A C atom (in C14H18Ru; bonded to 2 H and 2 C; one of 2 alike) of reacted Ru(EtCp)2 (rearranged) on clean Ru(0001) (θ = 0.99 nm⁻²) was studied in r2SCAN ΔSCF on r2SCAN+rVV10 geometries (remark: not checked against measurements; other products may be lower), where its initial-state part of the C 1s shift (relative to C bonded to 2 H and 2 C in gaseous Ru(EtCp)2, after adding the adsorbate-free surface's work function) equals 1.61 eV.